Calculated properties

Q: What does transition-state theory on r²SCAN+rVV10 (no better than guessing on published processes) give for the initial uptake of pentakis(dimethylamido)tantalum after the inhibitor acetic acid (100 Pa; a full layer wherever it stays) on W(110) (bare) versus SiOCH, represented by methylated amorphous SiO2 with 2.8 Si–CH3 and 1.4 OH per nm² (precursor pressure of 10 Pa) (remark: this method missed its lab check on sticking probabilities; first steps on ideal surfaces, not a film's selectivity; one patch of a glass that a learned potential made; the slab may have a lower form; this approach missed its lab check on selectivity; uptake on W(110) is rough)?
A: The log10[uptake rate on W(110) / uptake rate on SiOCH] at 150 °C is -83.1, the log10[uptake rate on W(110) / uptake rate on SiOCH] at 250 °C is -68.0 and the log10[uptake rate on W(110) / uptake rate on SiOCH] at 350 °C is -57.8.

Q: What does r²SCAN+rVV10 give for a polar o-phase (Pca21) HfO2 (001) film with 2 layers of metal ions and vacuum on both sides (spontaneous polarization along c, positive termination takes up 1 OH⁻ and negative termination 1 H⁺, both per 26 Å²) (remark: not checked against measurements)?
A: The γ_surf (mean of both faces, relative to the crystal and free H2O at 0 K) is 1.4 J/m^2, the energy measured from the monoclinic (P21/c) bulk and a reservoir of free H2O at 0 K is 1215.0 meV per cation and the relative energy of the parent bulk polymorph, referenced to bulk monoclinic P21/c is 44.8 meV per cation.

Q: What does r²SCAN + transition-state theory give for interstitial H in amorphous InGaZnO4 (168-atom sample no. 6) (remark: a learned potential made the glass; the activation energy is too high, to judge by measurements)?
A: The log₁₀(D / cm² s⁻¹) in charge state +1 at 100 °C is -20.1, the log₁₀(D / cm² s⁻¹) in charge state +1 at 200 °C is -16.2, the log₁₀(D / cm² s⁻¹) in charge state +1 at 300 °C is -13.7 and the log₁₀(D / cm² s⁻¹) in charge state +1 at 400 °C is -11.9.

Task: estimate the HSE06 result for YAgSb2 (space group P4/nmm) (at the r2SCAN equilibrium geometry).
Answer: ballistic-limit conductance per cross-sectional area, current crossing the (001) plane 0.117 ×10¹⁵ S/m², ballistic-limit conductance per cross-sectional area, current crossing the (100) plane 0.381 ×10¹⁵ S/m², ballistic-limit conductance per cross-sectional area, current crossing the (110) plane 0.337 ×10¹⁵ S/m², ballistic-limit conductance per cross-sectional area, current crossing the (101) plane 0.360 ×10¹⁵ S/m² and ballistic-limit conductance per cross-sectional area, current crossing the (111) plane 0.326 ×10¹⁵ S/m²

Task: estimate the RPBE result for Au on Fe's site in bcc Fe (space group Im-3m) (remark: this method missed its lab check).
Answer: principal value of the isotropic elastic dipole tensor, P (positive = expansive) 14.0 eV

Task: estimate the r²SCAN+rVV10 result for a single Mo adatom at a triangular-microfacet step edge (B step) on the (111) face of Cu (remark: this method missed its lab check on barriers; the adatom is metastable, as it's lower once it enters or rearranges the surface).
Answer: terrace migration energy for hopping, upper terrace 0.014 eV, E_d for hopping along the lower side of the step edge 0.210 eV, E_hop for descent over the step (from the upper edge) 0.580 eV, additional step-edge barrier for hopping down, taken as descent saddle energy minus terrace saddle energy 0.588 eV, descent saddle-point energy for the exchange mechanism, relative to the upper-edge adsorption site 0.169 eV and ES barrier for descent by exchange, E_saddle(step) − E_saddle(terrace) 0.178 eV

Task: estimate the r²SCAN ΔSCF on HSE06+D3(BJ) geometries result for a Mo atom (bonded to 6 S at 2.39 to 2.40 Å; 3.1 Å into the monolayer MoS2 from the interface) in a stack of non-crystalline HfO2 on top of a single MoS2 monolayer (remark: atoms' shifts narrowly missed their lab check; one small model of the interface).
Answer: core-level Mo 3d binding-energy shift (relative to the mean line inside the monolayer MoS2) 0.00 eV

Task: estimate the transition-state theory on optB88-vdW//r²SCAN+rVV10 result for the reaction O-H* + Hf(OtBu)4 → O-Hf(OtBu)3* + tBuOH (Hf(OtBu)4 = tetrakis(tert-butoxo)hafnium) at a full inhibitor layer of (dimethylamino)trimethylsilane (bound by SiMe3(NMe2) + H* → SiC3H9* + C2H7N; 2.8 per nm²), less one molecule per cell, on amorphous SiO2 surface bearing 4.1 OH groups per nm² (1.45 nm² supercell, gas pressure 10 Pa) (remark: not checked against measurements; one patch of a glass that a learned potential made; the slab has a lower form; with estimated vibrations).
Answer: log10 of the net rate per site in s⁻¹ at 150 °C, ignoring competing reactions 2.1, log10 of the net rate per site in s⁻¹ at 250 °C, ignoring competing reactions 0.5 and log10 of the net rate per site in s⁻¹ at 350 °C, ignoring competing reactions -0.6